Computed values

formula, symmetry, case, method, result
tetragonal La2O5Os, "I4/m, No. 87", 189Os Mössbauer resonance, r2SCAN meta-GGA, osmium nuclear quadrupole coupling e²Qq 54.07 mm/s; EFG tensor eigenvalue V_zz for Os 75.9 ×10²¹ V/m²; asymmetry parameter of the electric field gradient at Os 0.00
NpOsPN, P4/nmm, 189Os Mössbauer spectrum, r2SCAN meta-GGA, osmium nuclear quadrupole coupling e²Qq 18.18 mm/s; EFG tensor eigenvalue V_zz for Os 25.5 ×10²¹ V/m²; asymmetry parameter of the electric field gradient at Os 0.00
trigonal Ge4Sb2Te7, -, 121Sb Mössbauer resonance, r2SCAN+rVV10, antimony nuclear quadrupole coupling e²Qq -0.33 mm/s; EFG tensor eigenvalue V_zz for Sb 0.74 ×10²¹ V/m²; asymmetry parameter of the electric field gradient at Sb 0.00
rhombohedral PbSb2Te4, "R-3m, No. 166", 121Sb Mössbauer resonance, r2SCAN+rVV10, antimony nuclear quadrupole coupling e²Qq 0.20 mm/s; EFG tensor eigenvalue V_zz for Sb -0.46 ×10²¹ V/m²; asymmetry parameter of the electric field gradient at Sb 0.00
Th7Os3, P63mc, 189Os Mössbauer spectrum, r2SCAN meta-GGA, osmium nuclear quadrupole coupling e²Qq 15.98 mm/s; EFG tensor eigenvalue V_zz for Os 22.4 ×10²¹ V/m²; asymmetry parameter of the electric field gradient at Os 0.90
OsSbS, P21/c, 189Os Mössbauer spectrum, r2SCAN meta-GGA, osmium nuclear quadrupole coupling e²Qq -9.69 mm/s; EFG tensor eigenvalue V_zz for Os -13.6 ×10²¹ V/m²; asymmetry parameter of the electric field gradient at Os 0.05
tetragonal Fr4O4Os, "I4/m, No. 87", 189Os Mössbauer resonance, r2SCAN+rVV10, osmium nuclear quadrupole coupling e²Qq 21.27 mm/s; EFG tensor eigenvalue V_zz for Os 29.9 ×10²¹ V/m²; asymmetry parameter of the electric field gradient at Os 0.00
pyrochlore Cd2O7Os2, -, 189Os Mössbauer resonance, r2SCAN meta-GGA, osmium nuclear quadrupole coupling e²Qq -1.63 mm/s; EFG tensor eigenvalue V_zz for Os -2.28 ×10²¹ V/m²; asymmetry parameter of the electric field gradient at Os 0.21
Cr5Os, P4/mmm, 189Os Mössbauer spectrum, r2SCAN meta-GGA, osmium nuclear quadrupole coupling e²Qq 1.97 mm/s; EFG tensor eigenvalue V_zz for Os 2.77 ×10²¹ V/m²; asymmetry parameter of the electric field gradient at Os 0.00
hexagonal B2Os, -, 189Os Mössbauer resonance, r2SCAN meta-GGA, osmium nuclear quadrupole coupling e²Qq -16.21 mm/s; EFG tensor eigenvalue V_zz for Os -22.8 ×10²¹ V/m²; asymmetry parameter of the electric field gradient at Os 0.00
Hg3OsF6, C2/m, 189Os Mössbauer spectrum, r2SCAN+rVV10, osmium nuclear quadrupole coupling e²Qq -2.22 mm/s; EFG tensor eigenvalue V_zz for Os -3.11 ×10²¹ V/m²; asymmetry parameter of the electric field gradient at Os 0.08
rhombohedral K3NaO6Os, "R-3c, No. 167", 189Os Mössbauer resonance, r2SCAN meta-GGA, osmium nuclear quadrupole coupling e²Qq -1.82 mm/s; EFG tensor eigenvalue V_zz for Os -2.56 ×10²¹ V/m²; asymmetry parameter of the electric field gradient at Os 0.00
La4OsBr4, C2/c, 189Os Mössbauer spectrum, r2SCAN+rVV10, osmium nuclear quadrupole coupling e²Qq 7.95 mm/s; EFG tensor eigenvalue V_zz for Os 11.2 ×10²¹ V/m²; asymmetry parameter of the electric field gradient at Os 0.19
TbOsGa3, Pm-3m, 189Os Mössbauer spectrum, r2SCAN meta-GGA, osmium nuclear quadrupole coupling e²Qq 1.83 mm/s; EFG tensor eigenvalue V_zz for Os 2.56 ×10²¹ V/m²; asymmetry parameter of the electric field gradient at Os 0.00
monoclinic Bi3O7Os, "P21, No. 4", 189Os Mössbauer resonance, r2SCAN meta-GGA, osmium nuclear quadrupole coupling e²Qq -4.58 mm/s; EFG tensor eigenvalue V_zz for Os -6.44 ×10²¹ V/m²; asymmetry parameter of the electric field gradient at Os 0.25
OsAsSe, P21/c, 189Os Mössbauer spectrum, r2SCAN meta-GGA, osmium nuclear quadrupole coupling e²Qq -11.05 mm/s; EFG tensor eigenvalue V_zz for Os -15.5 ×10²¹ V/m²; asymmetry parameter of the electric field gradient at Os 0.18
tetragonal H7OsRb3, "P42/mnm, No. 136", 189Os Mössbauer resonance, r2SCAN meta-GGA, osmium nuclear quadrupole coupling e²Qq -9.83 mm/s; EFG tensor eigenvalue V_zz for Os -13.8 ×10²¹ V/m²; asymmetry parameter of the electric field gradient at Os 0.48
RaOsO3, P63/mmc, 189Os Mössbauer spectrum, r2SCAN meta-GGA, osmium nuclear quadrupole coupling e²Qq 11.33 mm/s; EFG tensor eigenvalue V_zz for Os 15.9 ×10²¹ V/m²; asymmetry parameter of the electric field gradient at Os 0.00
hexagonal F8OsTl3, "P63mc, No. 186", 189Os Mössbauer resonance, r2SCAN meta-GGA, osmium nuclear quadrupole coupling e²Qq 2.65 mm/s; EFG tensor eigenvalue V_zz for Os 3.72 ×10²¹ V/m²; asymmetry parameter of the electric field gradient at Os 0.01
monoclinic Ag2Br8NaOs, "P2/m, No. 10", 189Os Mössbauer resonance, r2SCAN+rVV10, osmium nuclear quadrupole coupling e²Qq 11.49 mm/s; EFG tensor eigenvalue V_zz for Os 16.1 ×10²¹ V/m²; asymmetry parameter of the electric field gradient at Os 0.47
monoclinic Ag3Br6Cl2Os, "C2/m, No. 12", 189Os Mössbauer resonance, r2SCAN+rVV10, osmium nuclear quadrupole coupling e²Qq -6.29 mm/s; EFG tensor eigenvalue V_zz for Os -8.83 ×10²¹ V/m²; asymmetry parameter of the electric field gradient at Os 0.63
tetragonal Cl6OsRb2, "I4/mmm, No. 139", 189Os Mössbauer resonance, r2SCAN+rVV10, osmium nuclear quadrupole coupling e²Qq 24.95 mm/s; EFG tensor eigenvalue V_zz for Os 35.0 ×10²¹ V/m²; asymmetry parameter of the electric field gradient at Os 0.00
rhombohedral O9Os2Sr3, "R-3m, No. 166", 189Os Mössbauer resonance, r2SCAN meta-GGA, osmium nuclear quadrupole coupling e²Qq 0.35 mm/s
O6OsScSr2 double perovskite, -, 189Os Mössbauer resonance, r2SCAN meta-GGA, osmium nuclear quadrupole coupling e²Qq 0.58 mm/s; EFG tensor eigenvalue V_zz for Os 0.81 ×10²¹ V/m²; asymmetry parameter of the electric field gradient at Os 0.46
tetragonal Li2O7Os2Sr, "I4/mmm, No. 139", 189Os Mössbauer resonance, r2SCAN meta-GGA, osmium nuclear quadrupole coupling e²Qq -5.01 mm/s; EFG tensor eigenvalue V_zz for Os -7.03 ×10²¹ V/m²; asymmetry parameter of the electric field gradient at Os 0.00
Cs3KOs2O8, P-3m1, 189Os Mössbauer spectrum, r2SCAN meta-GGA, osmium nuclear quadrupole coupling e²Qq -1.16 mm/s; EFG tensor eigenvalue V_zz for Os -1.62 ×10²¹ V/m²; asymmetry parameter of the electric field gradient at Os 0.01
tetragonal EuMnOsP2, "I-4m2, No. 119", 189Os Mössbauer resonance, r2SCAN meta-GGA, osmium nuclear quadrupole coupling e²Qq 6.61 mm/s; EFG tensor eigenvalue V_zz for Os 9.27 ×10²¹ V/m²; asymmetry parameter of the electric field gradient at Os 0.33
trigonal FeK3O9Os2, "P-3m1, No. 164", 189Os Mössbauer resonance, r2SCAN meta-GGA, osmium nuclear quadrupole coupling e²Qq -1.79 mm/s; EFG tensor eigenvalue V_zz for Os -2.52 ×10²¹ V/m²; asymmetry parameter of the electric field gradient at Os 0.00
trigonal Cl6KNaOs, "P312, No. 149", 189Os Mössbauer resonance, r2SCAN+rVV10, osmium nuclear quadrupole coupling e²Qq -25.75 mm/s; EFG tensor eigenvalue V_zz for Os -36.2 ×10²¹ V/m²; asymmetry parameter of the electric field gradient at Os 0.83
triclinic F6OsSr, "P-1, No. 2", 189Os Mössbauer resonance, r2SCAN meta-GGA, osmium nuclear quadrupole coupling e²Qq 25.14 mm/s; EFG tensor eigenvalue V_zz for Os 35.3 ×10²¹ V/m²; asymmetry parameter of the electric field gradient at Os 0.03
triclinic GeNa2O6Os, "P1, No. 1", 189Os Mössbauer resonance, r2SCAN meta-GGA, osmium nuclear quadrupole coupling e²Qq -15.05 mm/s; EFG tensor eigenvalue V_zz for Os -21.1 ×10²¹ V/m²; asymmetry parameter of the electric field gradient at Os 0.41
rhombohedral Sb2SiTe4, "R-3m, No. 166", 121Sb Mössbauer resonance, r2SCAN+rVV10, antimony nuclear quadrupole coupling e²Qq -0.44 mm/s; EFG tensor eigenvalue V_zz for Sb 1.01 ×10²¹ V/m²; asymmetry parameter of the electric field gradient at Sb 0.00